{"formula": "CaPd4As3", "sg": "P4/mmm", "xc": "r²SCAN", "principal EFG component V_zz at the Ca site [×10²¹ V/m²]": -0.60, "η_Q(Ca)": 0.00, "unsigned quadrupole coupling constant (QCC) of Ca [MHz]": 0.595, "position of the highest-frequency peak in the calcium NQR spectrum [MHz]": 0.128}
{"formula": "triclinic Tl2SrCrCl6", "sg": "P-1", "xc": "r2SCAN+U+rVV10", "principal EFG component V_zz at the Cr site [×10²¹ V/m²]": -6.94, "η_Q(Cr)": 0.03, "unsigned quadrupole coupling constant (QCC) of Cr [MHz]": 25.2, "position of the highest-frequency peak in the chromium NQR spectrum [MHz]": 12.6}
{"formula": "monoclinic CsKFe2S4", "sg": "C2", "xc": "r2SCAN+rVV10", "principal EFG component V_zz at the Cs site [×10²¹ V/m²]": 4.48, "η_Q(Cs)": 0.42, "unsigned quadrupole coupling constant (QCC) of Cs [MHz]": 0.371, "position of the highest-frequency peak in the cesium NQR spectrum [MHz]": 0.078, "principal EFG component V_zz at the K site [×10²¹ V/m²]": -0.70, "η_Q(K)": 0.89}
{"formula": "orthorhombic CsRbCdH4", "sg": "Cmcm", "xc": "r²SCAN", "principal EFG component V_zz at the Cs site [×10²¹ V/m²]": -5.50, "η_Q(Cs)": 0.53, "unsigned quadrupole coupling constant (QCC) of Cs [MHz]": 0.456, "position of the highest-frequency peak in the cesium NQR spectrum [MHz]": 0.095, "principal EFG component V_zz at the Rb site [×10²¹ V/m²]": -1.36, "η_Q(Rb)": 0.87}
{"formula": "KIn(SeO3)2", "sg": "Pnma", "xc": "r²SCAN", "principal EFG component V_zz at the K site [×10²¹ V/m²]": 1.95, "η_Q(K)": 0.06, "unsigned quadrupole coupling constant (QCC) of K [MHz]": 2.84, "position of the highest-frequency peak in the potassium NQR spectrum [MHz]": 1.42, "principal EFG component V_zz at the In site [×10²¹ V/m²]": -1.59, "η_Q(In)": 0.35}
{"formula": "tetragonal Rb2PuO5", "sg": "P4/mmm", "xc": "r²SCAN", "principal EFG component V_zz at the Rb site [×10²¹ V/m²]": 5.23, "η_Q(Rb)": 0.10, "unsigned quadrupole coupling constant (QCC) of Rb [MHz]": 16.9, "position of the highest-frequency peak in the rubidium NQR spectrum [MHz]": 8.46}
{"formula": "monoclinic Ta2O5", "sg": "C2/m", "xc": "r²SCAN", "principal EFG component V_zz at the Ta site [×10²¹ V/m²]": 20.4, "η_Q(Ta)": 0.55, "unsigned quadrupole coupling constant (QCC) of Ta [MHz]": 1563, "position of the highest-frequency peak in the tantalum NQR spectrum [MHz]": 325}
{"formula": "cubic MoSBr", "sg": "F-43m", "xc": "r²SCAN", "principal EFG component V_zz at the Mo site [×10²¹ V/m²]": 1.76, "η_Q(Mo)": 0.00, "unsigned quadrupole coupling constant (QCC) of Mo [MHz]": 0.934, "position of the highest-frequency peak in the molybdenum NQR spectrum [MHz]": 0.280, "principal EFG component V_zz at the S site [×10²¹ V/m²]": -4.13, "η_Q(S)": 0.00}
{"formula": "tetragonal Y2Pd4GaSi3", "sg": "P-4m2", "xc": "r²SCAN", "principal EFG component V_zz at the Y site [×10²¹ V/m²]": 3.04, "η_Q(Y)": 0.39, "principal EFG component V_zz at the Ga site [×10²¹ V/m²]": -5.09, "η_Q(Ga)": 0.00, "unsigned quadrupole coupling constant (QCC) of Ga [MHz]": 21.1, "position of the highest-frequency peak in the gallium NQR spectrum [MHz]": 10.5}
{"formula": "Bi2ZnO6", "sg": "P-31m", "xc": "r²SCAN", "principal EFG component V_zz at the Bi site [×10²¹ V/m²]": 17.2, "η_Q(Bi)": 0.00, "unsigned quadrupole coupling constant (QCC) of Bi [MHz]": 175, "position of the highest-frequency peak in the bismuth NQR spectrum [MHz]": 29.2, "principal EFG component V_zz at the Zn site [×10²¹ V/m²]": 0.80, "η_Q(Zn)": 0.00}
{"formula": "rhombohedral LaMg2Zn2Ga2", "sg": "R-3m", "xc": "r²SCAN", "principal EFG component V_zz at the Ga site [×10²¹ V/m²]": 1.45, "η_Q(Ga)": 0.00, "unsigned quadrupole coupling constant (QCC) of Ga [MHz]": 5.98, "position of the highest-frequency peak in the gallium NQR spectrum [MHz]": 2.99}
{"formula": "tetragonal Ba8Bi4Zr3O24", "sg": "I4/mmm", "xc": "r²SCAN", "principal EFG component V_zz at the Ba site [×10²¹ V/m²]": -2.87, "η_Q(Ba)": 0.14, "unsigned quadrupole coupling constant (QCC) of Ba [MHz]": 16.4, "position of the highest-frequency peak in the barium NQR spectrum [MHz]": 8.22}
{"formula": "Tl2TiSb2Se6", "sg": "C2/m", "xc": "r2SCAN+rVV10", "principal EFG component V_zz at the Sb site [×10²¹ V/m²]": -0.94, "η_Q(Sb)": 0.67, "unsigned quadrupole coupling constant (QCC) of Sb [MHz]": 12.4, "position of the highest-frequency peak in the antimony NQR spectrum [MHz]": 3.46}
{"formula": "Ca3La4Co2", "sg": "C2/m", "xc": "r²SCAN", "principal EFG component V_zz at the Co site [×10²¹ V/m²]": -10.2, "η_Q(Co)": 0.30, "unsigned quadrupole coupling constant (QCC) of Co [MHz]": 103, "position of the highest-frequency peak in the cobalt NQR spectrum [MHz]": 21.9}
{"formula": "rhombohedral LaAc3Al4O12", "sg": "R-3m", "xc": "r²SCAN", "principal EFG component V_zz at the La site [×10²¹ V/m²]": -2.12, "η_Q(La)": 0.00, "unsigned quadrupole coupling constant (QCC) of La [MHz]": 10.6, "position of the highest-frequency peak in the lanthanum NQR spectrum [MHz]": 2.27}
{"formula": "Pb2UO2(TeO3)3", "sg": "P21/c", "xc": "r²SCAN", "principal EFG component V_zz at the U site [×10²¹ V/m²]": 87.6, "η_Q(U)": 0.36}